Calculated properties

r2SCAN ΔSCF on r2SCAN+rVV10 geometries gives a surface Al atom (bonded to F and 3 O, and to F of the adsorbate; 1.3 Å below the adsorbate-free surface's top heavy atom) beside reacted XeF2 (split into Xe (with no bond to the surface) and 2 × F (on Al)) on amorphous Al2O3 with 7.2 F per nm² (coverage 0.90 per nm²) (remark: its lab check passed, but had no case like this; one small patch, and a learned potential made the glass; the surface is metastable, as it has a lower form; other products may be lower) an Al 2p3/2 relative binding energy (substrate line set to zero) of 0.39 eV, an initial-state term of ΔEB(Al 2p3/2) relative to the substrate line of -0.05 eV and a final-state relaxation term in BE(Al 2p3/2) − BE(substrate Al 2p3/2) of 0.44 eV.